formula; space group; case; theory; remark; mean electron mass [m_e]
C7H5P; Pc; -; DFT (LDA); -; 2.59
C6H18SSi2; C2/c; at 4 GPa; EV93; -; 1.21
La4PtO8; Cmmm; in the La4NiO8 lattice; DFT-HSE06; -; 0.50
C26H18Se2; P-1; at 2 GPa; r2SCAN+D3(BJ); doubtful; 6.34
Rb2MgIBr3; Immm; -; DFT-r2SCAN; -; 0.38
Bi2Si2O7; C2/m; +1% (001) biaxial strain; DFT-r2SCAN; -; 0.75
lead metaantimonate (PbSb2O6); P-31m; -; rSCAN; -; 0.40
SrCuSeF; P4/nmm; +1.5% (001) biaxial strain, out-of-plane dimension fixed; DFT-r2SCAN; -; 0.27
LaY4AlO9; Cm; -; DFT-PBEsol; -; 0.77
C10H6B2F4N4; C2/m; -; HSE06+D3; -; 3.13
C2H4S2; Pna21; applied [010]–[100] shear of +1.5%; r2SCAN+D4; doubtful: the cell may not be fully relaxed; 2.44
C6H6N2O2Te; P-1; +2% (001) biaxial strain; HSE06+D3(BJ); -; 1.96
K2NaZrOF5; I4mm; -; DFT-r2SCAN; doubtful; 6.22
CS14; R-3m; -1.5% (0001) biaxial strain; DFT (LDA); -; 0.66
Ti4Rh4Bi3As; P-43m; -; revTPSS; -; 0.78
C12H8AgN5O3; C2; at 4 GPa; PBEsol+D3(BJ); -; 1.80
C10H14N4NiO10; P-1; -; DFT-HSE06; doubtful; 6.26
ordered Zn2Si0.5Ge0.5O4; C2/m; -; DFT-PBEsol; -; 0.26
BaPbTeO6; P312; -; DFT-HSE06; -; 0.45
sodium niobium oxide (NaNbO3); P4mm; applied [001]–[110] shear of +5.4%; DFT-HSE06; -; 0.51
HgGaBr4; P-1; -; r2SCAN+D3(BJ); -; 1.25
silver tetracyanoborate (AgBC4N4); P-43m; at 1.5 GPa; WC; -; 2.87
rubidium azide (RbN3); R-3m; -; HSEsol; -; 0.92
C4H12Si; Pnma; at 2 GPa; r2SCAN+D3(BJ); -; 0.58
Li8SF6; R-3; -; DFT-PBEsol; -; 0.67
BaPbAg2Te2F2; P4mm; -; mTASK; -; 0.84
Cd2InSbO6; R3; +2.25% strain along [0001], no Poisson relaxation; DFT-r2SCAN; -; 0.18
ordered Mg0.5Zn0.5TeO4; P2; in the MgZnW2O8 lattice; DFT-PBEsol; -; 0.27
Sr3In2O6; I4/mmm; +0.75% biaxial strain in the (001) plane; DFT-r2SCAN; -; 0.33
MgSc2SiO6; R-3; -; DFT (LDA); -; 1.66
AlB4N3P2; Fmm2; -; GFN1-xTB (tight binding); -; 0.53
C22H32Se4; P-1; in the C22H32S4 lattice; PBEsol+D3; doubtful; 3.41